Computed values

According to transition-state theory on rev-vdW-DF2//r²SCAN+rVV10, the reaction aniline → C6H6N* + H* (by C-H scission, on the surface's metal atoms) on W(110) with a (2×1) array of threefold-coordinated O adatoms at a coverage of 0.5 ML (cell footprint 1.13 nm², gas pressure set to 10 Pa) (remark: this method missed its lab check on sticking probabilities) has an Arrhenius parameter E_a for the rate constant from the adsorbed state at 250 °C of 0.88 eV, a log10 of the rate constant from the adsorbed state in s⁻¹ at 250 °C of 4.1, a log10(k_−1/s⁻¹) for the reverse step at 250 °C of 9.2 and a log10 of the probability of reaction per gas-surface collision at 250 °C of -3.8. At the transition-state theory on r²SCAN+rVV10 level, the reaction HfCp2Me2 → C12H15Hf* + H* (by C-H scission; HfCp2Me2 = bis(cyclopentadienyl)dimethylhafnium) on pristine Cu(111) (cell footprint 0.88 nm², gas pressure set to 10 Pa) (remark: this method missed its lab check on sticking probabilities; with estimated vibrations) shows an Arrhenius parameter E_a for the rate constant from the adsorbed state at 250 °C of 1.13 eV, a log₁₀ of the Arrhenius prefactor for the surface reaction starting from the adsorbed state, in s⁻¹, at 250 °C of 11.5, a log10 of the rate constant from the adsorbed state in s⁻¹ at 250 °C of 0.7, a log10(k_−1/s⁻¹) for the reverse step at 250 °C of 2.0 and a log10 of the probability of reaction per gas-surface collision at 250 °C of -8.4. According to transition-state theory on optB88-vdW//r²SCAN+rVV10, the reaction [C4H4N]* + HfCl4 → Cl* + [C4H4N]HfCl3 at a full inhibitor layer of pyrrole (bound by pyrrole + OH* → C4H4N* + H2O; 3.3 per nm²), less one molecule per cell, on amorphous HfO2 with 6.7 OH per nm² (1.19 nm² cell, gas at 10 Pa) (remark: not checked against measurements; from a constrained structure, not a true saddle; one patch of a glass that a learned potential made; the products lie above the transition state; with estimated vibrations) has an Arrhenius parameter E_a for the rate constant from the adsorbed state at 250 °C of 1.33 eV, a log10 of the rate constant from the adsorbed state in s⁻¹ at 250 °C of 0.3 and a log10 of the probability of reaction per gas-surface collision at 250 °C of 0.0. At the transition-state theory on r²SCAN+rVV10 level, the reaction O-H* + MoCp2H2 → O-MoH(C5H5)2* + H2 (MoCp2H2 = bis(cyclopentadienyl)dihydridomolybdenum) at a full inhibitor layer of bis(dimethylamino)dimethylsilane (bound by SiMe2(NMe2)2 + H* → SiC4H12N* + C2H7N; 2.1 per nm²) on amorphous SiO2 with 4.1 OH per nm² (1.45 nm² cell, gas at 10 Pa) (remark: not checked against measurements; a spectator ligand has slipped on or left its metal; an unconfirmed saddle; one patch of a glass that a learned potential made; the slab has a lower form; with estimated vibrations) shows an Arrhenius parameter E_a for the rate constant from the adsorbed state at 250 °C of 3.01 eV, a log₁₀ of the Arrhenius prefactor for the surface reaction starting from the adsorbed state, in s⁻¹, at 250 °C of 12.7, a log10 of the rate constant from the adsorbed state in s⁻¹ at 250 °C of -16.2, a log10(k_−1/s⁻¹) for the reverse step at 250 °C of -7.9 and a log10 of the probability of reaction per gas-surface collision at 250 °C of -26.7. At the transition-state theory on HSE06-D3(BJ)//r²SCAN+rVV10 level, the reaction N-H* + HfCl4 → N-HfCl3* + HCl at a full inhibitor layer of dichlorodimethylsilane (bound by SiMe2Cl2 + H* → SiC2H6Cl* + HCl; 2.6 per nm²) on a-Si3N4 with 4.3 NH2/nm² and 4.3 NH/nm² (cell footprint 1.16 nm², gas pressure set to 10 Pa) (remark: not checked against measurements; its edge-sharing tetrahedra may be unusually reactive; one patch of a glass that a learned potential made; the slab has a lower form; with estimated vibrations) shows an Arrhenius parameter E_a for the rate constant from the adsorbed state at 250 °C of 1.20 eV, a log10 of the rate constant from the adsorbed state in s⁻¹ at 250 °C of 1.6, a log10(k_−1/s⁻¹) for the reverse step at 250 °C of 3.5, a decadic logarithm of the rate constant for release of the gaseous product from the surface in s⁻¹ at 250 °C of 12.8 and a log10 of the probability of reaction per gas-surface collision at 250 °C of -10.6. According to transition-state theory on r²SCAN+rVV10, the reaction Ru(dmbd)(CO)3 → Ru(CO)3* + dmbd* (Ru(dmbd)(CO)3 = tricarbonyl(2,3-dimethylbutadiene)ruthenium) on pristine Mo(110) (cell footprint 1.12 nm², gas pressure set to 10 Pa) (remark: this method missed its lab check on sticking probabilities; from a constrained structure, not a true saddle; with estimated vibrations) has an Arrhenius parameter E_a for the rate constant from the adsorbed state at 250 °C of 0.91 eV, a log₁₀ of the Arrhenius prefactor for the surface reaction starting from the adsorbed state, in s⁻¹, at 250 °C of 12.9, a log10 of the rate constant from the adsorbed state in s⁻¹ at 250 °C of 4.2, a log10(k_−1/s⁻¹) for the reverse step at 250 °C of -1.7 and a log10 of the probability of reaction per gas-surface collision at 250 °C of 0.0. According to transition-state theory on r²SCAN+rVV10, the reaction O-H* + HfCl4 → O-HfCl3* + HCl on amorphous Si2N2O with 1.7 NH2, 3.4 OH and 3.4 NH per nm² (1.18 nm² cell, gas at 10 Pa) (remark: this method missed its lab check on sticking probabilities; includes a surface proton's move; its edge-sharing tetrahedra may be unusually reactive; one patch of a glass that a learned potential made; the saddle may be that of another motion; the slab has a lower form) has an Arrhenius parameter E_a for the rate constant from the adsorbed state at 250 °C of 0.94 eV, a log₁₀ of the Arrhenius prefactor for the surface reaction starting from the adsorbed state, in s⁻¹, at 250 °C of 12.5 and a log10 of the rate constant from the adsorbed state in s⁻¹ at 250 °C of 3.4. At the transition-state theory on optB88-vdW//r²SCAN+rVV10 level, the reaction Ru(EtCp)2 → C14H17Ru* + H* (by C-H scission; Ru(EtCp)2 = bis(ethylcyclopentadienyl)ruthenium) at a full inhibitor layer of benzaldehyde (bound by benzaldehyde → C7H5O* + ½ H2; 2.5 per nm²) on bare Ru(0001) (1.57 nm² cell, gas at 10 Pa) (remark: not checked against measurements; the inhibitors move aside, over an unknown barrier; with estimated vibrations) shows an Arrhenius parameter E_a for the rate constant from the adsorbed state at 250 °C of 1.90 eV, a log10 of the rate constant from the adsorbed state in s⁻¹ at 250 °C of -5.5, a log10(k_−1/s⁻¹) for the reverse step at 250 °C of 11.2 and a log10 of the probability of reaction per gas-surface collision at 250 °C of -13.2. At the transition-state theory on rev-vdW-DF2//r²SCAN+rVV10 level, the reaction O-H* + Ru(tmm)(CO)3 → O-Ru(CO)3(tmm·H)* (Ru(tmm)(CO)3 = tricarbonyl(trimethylenemethane)ruthenium) at a full inhibitor layer of acetylacetone (enol) (bound by Hacac + OH* → C5H7O2* + H2O; 3.0 per nm²), less one molecule per cell, on monoclinic ZrO2(-111), hydroxylated (4.5 bridging OH per nm²) (cell footprint 1.33 nm², gas pressure set to 10 Pa) (remark: not checked against measurements; the reference layer relaxed to a lower form; with estimated vibrations) shows an Arrhenius parameter E_a for the rate constant from the adsorbed state at 250 °C of 1.62 eV, a log10 of the rate constant from the adsorbed state in s⁻¹ at 250 °C of -2.4, a log10(k_−1/s⁻¹) for the reverse step at 250 °C of 6.3 and a log10 of the gross forward rate per site in s⁻¹ at 250 °C, not corrected for the reverse reaction of -12.1. At the transition-state theory on HSE06-D3(BJ)//r²SCAN+rVV10 level, the reaction OH* + AcOH → OAc* + H2O (AcOH = acetic acid) on OH-terminated amorphous TiO2 (4.1 OH nm⁻²) (cell footprint 1.46 nm², gas pressure set to 10 Pa) (remark: r2SCAN+rVV10 missed its lab check on sticking probabilities; one patch of a glass that a learned potential made) shows an Arrhenius parameter E_a for the rate constant from the adsorbed state at 250 °C of 0.20 eV, a log10 of the rate constant from the adsorbed state in s⁻¹ at 250 °C of 10.7, a log10(k_−1/s⁻¹) for the reverse step at 250 °C of 12.8 and a log10 of the probability of reaction per gas-surface collision at 250 °C of 0.0. At the transition-state theory on ωB97M-V//r²SCAN+rVV10 level, the reaction [C4H9O3P]H* + MoO2Cl2 → [C4H9O3P]MoO2Cl* + HCl at a full inhibitor layer of butylphosphonic acid (bound by BuPO3H2 + OH* → PC4H10O3* + H2O; 3.4 per nm²) on amorphous MoO3, OH coverage 4.1 nm⁻² (native MoOx model) (cell footprint 1.46 nm², gas pressure set to 10 Pa) (remark: not checked against measurements; from a constrained structure, not a true saddle; one patch of a glass that a learned potential made; with estimated vibrations) shows an Arrhenius parameter E_a for the rate constant from the adsorbed state at 400 °C of 0.54 eV, a log10 of the rate constant from the adsorbed state in s⁻¹ at 400 °C of 9.1 and a log10 of the probability of reaction per gas-surface collision at 400 °C of -3.7. At the transition-state theory on rev-vdW-DF2//r²SCAN+rVV10 level, the reaction Ru(dmbd)(CO)3 → Ru(dmbd)(CO)2* + CO (Ru(dmbd)(CO)3 = tricarbonyl(2,3-dimethylbutadiene)ruthenium) on W native oxide, modeled as a-WO3 with 4.1 OH/nm² (cell footprint 1.46 nm², gas pressure set to 10 Pa) (remark: this method missed its lab check on sticking probabilities; a lower path may exist; one patch of a glass that a learned potential made) shows an Arrhenius parameter E_a for the rate constant from the adsorbed state at 250 °C of 1.60 eV, a log10 of the rate constant from the adsorbed state in s⁻¹ at 250 °C of -2.0, a log10(k_−1/s⁻¹) for the reverse step at 250 °C of 11.6 and a log10 of the probability of reaction per gas-surface collision at 250 °C of -14.6. According to transition-state theory on optB88-vdW//r²SCAN+rVV10, the reaction MoO2Br2 → MoO2Br2* (between the inhibitors) at a full inhibitor layer of aniline (bound by aniline → C6H6N* + ½ H2; 4.5 per nm²) on clean TiN (100) facet (cell footprint 1.78 nm², gas pressure set to 10 Pa) (remark: not checked against measurements; from a constrained structure, not a true saddle; its electronic state is in doubt; the top may be a constrained point on the way into the layer; with estimated vibrations) has an Arrhenius parameter E_a for the rate constant from the adsorbed state at 400 °C of 0.91 eV and a log10 of the rate constant from the adsorbed state in s⁻¹ at 400 °C of 5.3. At the transition-state theory on r²SCAN+rVV10 level, the reaction O-H* + MoCl5 → O-MoCl4* + HCl at a full inhibitor layer of (dimethylamino)trimethylsilane (bound by SiMe3(NMe2) + H* → SiC3H9* + C2H7N; 2.7 per nm²), less one molecule per cell, on OH-terminated amorphous Al2O3 (7.2 OH nm⁻²) (cell footprint 1.11 nm², gas pressure set to 10 Pa) (remark: not checked against measurements; one patch of a glass that a learned potential made; the slab has a lower form; with estimated vibrations) shows an Arrhenius parameter E_a for the rate constant from the adsorbed state at 400 °C of 0.15 eV, a log₁₀ of the Arrhenius prefactor for the surface reaction starting from the adsorbed state, in s⁻¹, at 400 °C of 13.2, a log10 of the rate constant from the adsorbed state in s⁻¹ at 400 °C of 12.1, a log10(k_−1/s⁻¹) for the reverse step at 400 °C of 11.5 and a log10 of the probability of reaction per gas-surface collision at 400 °C of 0.0. At the transition-state theory on r²SCAN+rVV10 level, the reaction O-H* + MoCl5 → O-MoCl4* + HCl at a full inhibitor layer of bis(dimethylamino)dimethylsilane (bound by SiMe2(NMe2)2 + H* → SiC4H12N* + C2H7N; 1.4 per nm²), less one molecule per cell, on Cu2O(100) with 5.6 bridging OH per nm² (a model of copper's native oxide) (1.43 nm² cell, gas at 10 Pa) (remark: not checked against measurements; with estimated vibrations) shows an Arrhenius parameter E_a for the rate constant from the adsorbed state at 400 °C of 0.53 eV, a log₁₀ of the Arrhenius prefactor for the surface reaction starting from the adsorbed state, in s⁻¹, at 400 °C of 13.2, a log10 of the rate constant from the adsorbed state in s⁻¹ at 400 °C of 9.3, a log10(k_−1/s⁻¹) for the reverse step at 400 °C of 11.0 and a log10 of the probability of reaction per gas-surface collision at 400 °C of 0.0. At the transition-state theory on optB88-vdW//r²SCAN+rVV10 level, the reaction Hf(NMe2)4 → C8H23HfN4* + H* (by C-H scission; Hf(NMe2)4 = tetrakis(dimethylamido)hafnium) at a full inhibitor layer of acetic acid (bound by AcOH → C2H3O2* + ½ H2; 6.8 per nm²), less one molecule per cell, on pristine Co(0001) (cell footprint 1.47 nm², gas pressure set to 10 Pa) (remark: not checked against measurements; an unconfirmed saddle; with estimated vibrations) shows an Arrhenius parameter E_a for the rate constant from the adsorbed state at 250 °C of 1.49 eV, a log10 of the rate constant from the adsorbed state in s⁻¹ at 250 °C of -4.5 and a log10 of the probability of reaction per gas-surface collision at 250 °C of -15.1. According to transition-state theory on r²SCAN+rVV10, the reaction MoO2Cl2 → MoO2Cl* + Cl* on wurtzite CoO(0001) with 5.7 bridging OH per nm² (a model of cobalt's native oxide) (1.40 nm² cell, gas at 10 Pa) (remark: this method missed its lab check on sticking probabilities; includes a rearrangement of the surface; other bonds change too) has an Arrhenius parameter E_a for the rate constant from the adsorbed state at 250 °C of 0.61 eV, a log₁₀ of the Arrhenius prefactor for the surface reaction starting from the adsorbed state, in s⁻¹, at 250 °C of 12.9, a log10 of the rate constant from the adsorbed state in s⁻¹ at 250 °C of 7.0 and a log10 of the gross forward rate per site in s⁻¹ at 250 °C, not corrected for the reverse reaction of 4.2. At the transition-state theory on optB88-vdW//r²SCAN+rVV10 level, the reaction Si-H* + Ru(dmpd)2 → Si-Ru(dmpd)* + Hdmpd (with further changes of bonds; Ru(dmpd)2 = bis(2,4-dimethylpentadienyl)ruthenium) on Si(100)-(2×1), with one H on each dimer atom (1.18 nm² cell, gas at 10 Pa) (remark: r2SCAN+rVV10 missed its lab check on sticking probabilities; a lower path may exist; crowded by its periodic images; the saddle may be that of another motion; with estimated vibrations) shows an Arrhenius parameter E_a for the rate constant from the adsorbed state at 250 °C of 1.24 eV, a log10 of the rate constant from the adsorbed state in s⁻¹ at 250 °C of -2.1, a log10(k_−1/s⁻¹) for the reverse step at 250 °C of 1.7 and a log10 of the probability of reaction per gas-surface collision at 250 °C of -12.8.